1. tetragonal Ni<sub>9</sub>In<sub>2</sub>Sn (P4/mmm), Zn substitutional on Ni (Zn<sub>Ni</sub>) (site 1 of 4), 1 in 36: SOGGA (remark: doubtful: it includes the strain energy of another functional's geometry) substitution energy E<sub>sub</sub> -0.2 eV
2. Hf<sub>2</sub>ZrS<sub>4</sub>Se<sub>2</sub>, Nb substitutional on Zr (Nb<sub>Zr</sub>) in a sheet, 1 in 4: TM total spin moment per cell 1 μB, maximum site-projected spin moment 0.558 μB
3. tetragonal IrCoGe<sub>4</sub> (P4/mmm): MACE-MPA-0 (machine-learned potential) single-crystal elastic constant C44 31.64 GPa, Poisson's ratio from the Hill-averaged bulk and shear moduli 0.388, longitudinal sound velocity v<sub>l</sub> (polycrystalline) 4.313 km/s, transverse wave speed c<sub>T</sub> in a polycrystalline solid 1.848 km/s, elastic Debye temperature θ<sub>D</sub> 245.0 K
4. tetragonal CrRh<sub>2</sub>Sn (P4/mmm), Pt substitutional on Rh (Pt<sub>Rh</sub>), 1 in 16: DFT-r2SCAN substitution energy E<sub>sub</sub> -0.1 eV
5. tetragonal nickel tantalate (P4<sub>2</sub>/mnm), Ag substitutional on Ni (Ag<sub>Ni</sub>), 1 in 4: r2SCAN0 (remark: doubtful: the moment doesn't fit the electron count, so bands are partly filled on this k-mesh) theoretical maximum gap around the Fermi energy 3.072 eV, theoretical energy of the lowest unoccupied state relative to the highest occupied state 0.000 eV, total spin moment per cell 6 μB, maximum site-projected spin moment 1.798 μB
6. cubic Rb2NaRuF6(110) surface (No. 225), 6.0 Å thin film: DFT-PBEsol net spin moment 0.1 μ_B/atom
7. BeAg2SnSe4 (I-4): DFT-HSE06 average electron effective mass 0.14 m0
8. monoclinic Sr<sub>4</sub>SbBr<sub>5</sub> (C2/m), neutral Br vacancy defect (v<sub>Br</sub>) (site 3 of 3), 30-atom cell: r2SCAN0 (remark: doubtful) theoretical maximum gap around the Fermi energy 1.789 eV